La4O4SSe [P2/m]
functional: DFT-PBEsol
average volume per atom: 19.7 A^3/atom

ZrO2, (010)-oriented slab, approximately 8 Å thick, with Ti on the outermost Zr sites
functional: revPBE
computed VBM–CBM gap: 2.34 eV